## ordered Al0.25In0.5Ga0.25P0.25As0.75 (space group Cm, monoclinic)
r²SCAN0 results
remark: doubtful: it includes the strain energy of another functional's geometry
enthalpy of mixing ΔH_mix from the P3m1 end members In3GaPAs3 and Al3GaPAs3: 3.543 meV atom⁻¹

## ordered Al0.375In0.375Ga0.25P0.25As0.75 (space group Cm, monoclinic)
PBEsol+D3 results
remark: doubtful: it includes the strain energy of another functional's geometry
enthalpy of mixing ΔH_mix from the P3m1 end members In3GaPAs3 and Al3GaPAs3: -1.197 meV atom⁻¹